First-principles data

We ran DFT (r2SCAN) on MgTe (magnesium telluride) (Fm-3m) (under biaxial strain of +1.5% in the (001) plane, other dimensions fixed) and found that its strain energy is 3.908 meV per atom and its ⟨σ∥⟩ (tension positive) is 1.679 GPa.
When WMoN2 (P-6m2) (+1.2% shear strain between [1-100] and [0001]) is calculated with PET-OMAD-S (machine-learned potential), the strain energy is 1.394 meV per atom and the shear stress is 3.638 GPa.
When Ba2TiSnO6 (Fm-3m) (+1.6% biaxial strain in the (001) plane, other dimensions held) is calculated with DFT (PBE), the strain energy is 7.272 meV per atom and the ⟨σ∥⟩ (tension positive) is 4.974 GPa.
We ran PET-MAD-S 1.6 (machine-learned potential) on K2LiVS4 (Fddd) (+1% biaxial strain in the (001) plane) and found that its strain energy is 0.598 meV per atom and its ⟨σ∥⟩ (tension positive) is 0.365 GPa.
When marcasite ruthenium diphosphide ((100) in-plane biaxial strain of -1.5%) is calculated with DFT (PBEsol), the strain energy is 8.261 meV per atom and the ⟨σ∥⟩ (tension positive) is -6.175 GPa.
When HfSnSi₂O₈ (Imm2) ((001) in-plane biaxial strain of -0.8%) is calculated with PET-OMAD-S (machine-learned potential), the strain energy is 1.427 meV per atom and the ⟨σ∥⟩ (tension positive) is -2.881 GPa.
We ran PBE+D3(BJ) on Sn2S3Se (P3m1) (+1.5% biaxial strain in the (0001) plane, other dimensions held) and found that its strain energy is 4.688 meV per atom and its ⟨σ∥⟩ (tension positive) is 2.079 GPa.
When Cd₂Hg₂S₃Se (P3m1) ((11-20) in-plane biaxial strain of -1.5%) is calculated with Stillinger-Weber (force field), the strain energy is 4.126 meV per atom and the ⟨σ∥⟩ (tension positive) is -1.736 GPa.